When the Pd_C defect in 4H-SiC (polytype 4H, site C_h, defect charge q = 0, directional avg.) is calculated with PBEsol (partly with r²SCAN force constants) + T-matrix and Boltzmann transport (remark: the same calculation in r2SCAN missed its lab check; rough, as it's largely extrapolated to long waves; from a small supercell, whose images affect the defect strongly), the lattice thermal conductivity at 300 K (1e21 defects/cm³) is 39.8 W/(m K).